- bare W(110), reaction HfCl4 → HfCl3* + Cl* at a full inhibitor layer of 1-hexyne (bound by BuCCH → C6H9* + ½ H2; 5.4 per nm²), 1.48 nm² cell, gas at 10 Pa: transition-state theory on optB88-vdW//r2SCAN+rVV10 (remark: not checked against measurements; from a constrained structure, not a true saddle; other bonds change too; the inhibitors move aside, over an unknown barrier; the product can fall back, so it assumes a further step that takes 1 s; the top may be a constrained point on the way into the layer; with estimated vibrations) log10(net TOF / s⁻¹) at 150 °C, without competing reactions -31.9, log10(net TOF / s⁻¹) at 250 °C, without competing reactions -28.5, log10(net TOF / s⁻¹) at 350 °C, without competing reactions -26.1
- amorphous Si₃N₄ with surface densities of 4.3 NH₂ and 4.3 NH per nm², reaction [C2H3O2]* + Ru(dmbd)(CO)3 → [C2H3O2]Ru(dmbd)(CO)2* + CO (Ru(dmbd)(CO)3 = tricarbonyl(2,3-dimethylbutadiene)ruthenium) at a full inhibitor layer of acetic acid (bound by AcOH + NH2* → C2H3O2* + NH3; 4.3 per nm²), less one molecule per cell,, lateral cell area 1.16 nm², under 10 Pa of gas: transition-state theory on optB88-vdW//r2SCAN+rVV10 (remark: not checked against measurements; an unconfirmed saddle; its edge-sharing tetrahedra may be unusually reactive; one patch of a glass that a learned potential made; the slab has a lower form; with estimated vibrations) log10(net TOF / s⁻¹) at 150 °C, without competing reactions -13.4, log10(net TOF / s⁻¹) at 250 °C, without competing reactions -11.4, log10(net TOF / s⁻¹) at 350 °C, without competing reactions -10.1
- Cl-covered α-cristobalite SiO₂(101) (Cl coverage 4.9 nm⁻²), reaction BuSH → SBu* + H* (by S-H scission, opening one of the surface's Si-O bonds; BuSH = butanethiol), lateral cell area 1.63 nm², under 10 Pa of gas: transition-state theory on r2SCAN+rVV10 (remark: this method missed its lab check on sticking probabilities; a lower path may exist; the product can fall back, so it assumes a further step that takes 1 s; with estimated vibrations) log10(net TOF / s⁻¹) at 150 °C, without competing reactions -26.3, log10(net TOF / s⁻¹) at 250 °C, without competing reactions -24.0, log10(net TOF / s⁻¹) at 350 °C, without competing reactions -22.5, log10(net TOF / s⁻¹) at 450 °C, without competing reactions -21.3
- bare Ru(0001), reaction AlMe3 → AlMe2* + Me* (AlMe3 = trimethylaluminium) at a full inhibitor layer of (dimethylamino)trimethylsilane (bound by SiMe3(NMe2) → SiC5H14N* + ½ H2; 1.9 per nm²), 1.57 nm² cell, gas at 10 Pa: transition-state theory on optB88-vdW//r2SCAN+rVV10 (remark: not checked against measurements; from a constrained structure, not a true saddle; other bonds change too; the inhibitors move aside, over an unknown barrier; the product can fall back, so it assumes a further step that takes 1 s; the top may be a constrained point on the way into the layer; with estimated vibrations) log10(net TOF / s⁻¹) at 150 °C, without competing reactions 3.3, log10(net TOF / s⁻¹) at 250 °C, without competing reactions 0.0, log10(net TOF / s⁻¹) at 350 °C, without competing reactions -2.3
- pristine Cu(111), reaction Hf(OiPr)4 → C12H27HfO4* + H* (by C-H scission; Hf(OiPr)4 = tetraisopropoxohafnium) at a full inhibitor layer of acetylacetone (enol) (bound by Hacac → C5H7O2* + ½ H2; 2.7 per nm²), lateral cell area 1.48 nm², under 10 Pa of gas: transition-state theory on rev-vdW-DF2//r2SCAN+rVV10 (remark: not checked against measurements; a product has no bond to the surface, and might desorb; an unconfirmed saddle; the inhibitors move aside, over an unknown barrier; with estimated vibrations) log10(net TOF / s⁻¹) at 150 °C, without competing reactions -6.7, log10(net TOF / s⁻¹) at 250 °C, without competing reactions -6.2, log10(net TOF / s⁻¹) at 350 °C, without competing reactions -5.8
- amorphous HfO2 with 6.7 OH per nm², reaction O-H* + HfCp(NMe2)3 → O-Hf(C5H5)(NMe2)2* + HNMe2 (HfCp(NMe2)3 = (cyclopentadienyl)tris(dimethylamido)hafnium) at a full inhibitor layer of isopropanol (bound by iPrOH + OH* → C3H7O* + H2O; 5.0 per nm²), less one molecule per cell,, 1.19 nm² cell, gas at 10 Pa: transition-state theory on r2SCAN+rVV10 (remark: not checked against measurements; from a constrained structure, not a true saddle; one patch of a glass that a learned potential made; the final products' energy is unknown; with estimated vibrations) log10(net TOF / s⁻¹) at 150 °C, without competing reactions -49.9, log10(net TOF / s⁻¹) at 250 °C, without competing reactions -41.7, log10(net TOF / s⁻¹) at 350 °C, without competing reactions -36.2
- amorphous Al₂O₃ film surface with an areal OH density of 7.2/nm², reaction [CH3O3S]* + Mo(CO)6 → [CH3O3S]Mo(CO)5* + CO at a full inhibitor layer of methanesulfonic acid (bound by MeSO3H + OH* → CH3SO3* + H2O; 3.6 per nm²), lateral cell area 1.11 nm², under 10 Pa of gas: transition-state theory on rev-vdW-DF2//r2SCAN+rVV10 (remark: not checked against measurements; one patch of a glass that a learned potential made; the slab has a lower form; with estimated vibrations) log10(net TOF / s⁻¹) at 150 °C, without competing reactions -12.1, log10(net TOF / s⁻¹) at 250 °C, without competing reactions -9.6, log10(net TOF / s⁻¹) at 350 °C, without competing reactions -7.9
- pristine Mo(110), reaction MoO2Cl2 → MoO2Cl* + Cl* at a full inhibitor layer of C6H6 (bound by C6H6 → C6H5* + ½ H2; 2.6 per nm²), lateral cell area 1.54 nm², under 10 Pa of gas: transition-state theory on optB88-vdW//r2SCAN+rVV10 (remark: not checked against measurements; from a constrained structure, not a true saddle; the inhibitors move aside, over an unknown barrier; the rate leaves out the wait in a deeper state, so may be far too fast; the top may be a constrained point on the way into the layer; with estimated vibrations) log10(net TOF / s⁻¹) at 250 °C, without competing reactions 4.2, log10(net TOF / s⁻¹) at 400 °C, without competing reactions 4.1, log10(net TOF / s⁻¹) at 550 °C, without competing reactions 2.5
- amorphous TiO₂ film surface with an areal OH density of 4.1/nm², reaction O-[C6H11]* + MoO2Cl2 → O-MoOCl2(O[C6H11])* at a full inhibitor layer of 3-hexyne (bound by hexyne + H* → C6H11*; 2.7 per nm²), less one molecule per cell,, lateral cell area 1.46 nm², under 10 Pa of gas: transition-state theory on HSE06-D3(BJ)//r2SCAN+rVV10 (remark: not checked against measurements; one patch of a glass that a learned potential made; the product can fall back, so it assumes a further step that takes 1 s; with estimated vibrations) log10(net TOF / s⁻¹) at 250 °C, without competing reactions -5.7, log10(net TOF / s⁻¹) at 400 °C, without competing reactions -5.1, log10(net TOF / s⁻¹) at 550 °C, without competing reactions -6.6
- bare (100) face of TiN, reaction RuO4 → RuO3* + O* at a full inhibitor layer of 1,3-dimethylimidazol-2-ylidene (bound by IMe → C5H7N2* + ½ H2; 3.4 per nm²), lateral cell area 1.78 nm², under 10 Pa of gas: transition-state theory on rev-vdW-DF2//r2SCAN+rVV10 (remark: not checked against measurements; from a constrained structure, not a true saddle; its electronic state is in doubt; other bonds change too; with estimated vibrations) log10(net TOF / s⁻¹) at 150 °C, without competing reactions 4.3, log10(net TOF / s⁻¹) at 250 °C, without competing reactions 4.3, log10(net TOF / s⁻¹) at 350 °C, without competing reactions 4.2